Calculated properties

With rev-vdW-DF2, we obtain for CHOH on F-precovered Ir(111) (11.6 F/nm²) (slab area 1.03 × 10⁻¹⁴ cm² per cell) a nearest surface Ir distance from adsorbate C of 2.00 Å, a carbon–hydrogen bond length in the adsorbate of 1.10 Å, a carbon–oxygen bond length in the adsorbate of 1.25 Å and an oxygen–hydrogen bond length in the adsorbate of 1.06 Å.
With rev-vdW-DF2, we obtain for the CH₂NH₂ adsorbate on the Al/Ir-terminated IrAl(110) facet a nearest surface Ir distance from adsorbate C of 2.15 Å, a nearest surface Al distance from adsorbate N of 2.02 Å, a carbon–hydrogen bond length in the adsorbate of 1.10 Å, a carbon–nitrogen bond length in the adsorbate of 1.51 Å and a nitrogen–hydrogen bond length in the adsorbate of 1.03 Å.
Calculations on acac adsorbed on Si-terminated IrSi(011) (axes b < a < c) (acac: acetylacetonate) with rev-vdW-DF2 yield a nearest surface Ir distance from adsorbate C of 2.18 Å, a nearest surface Si distance from adsorbate O of 1.69 Å, a d_max(C-C) within the adsorbate of 1.52 Å and a max. C-O bond length (adsorbate) of 1.46 Å.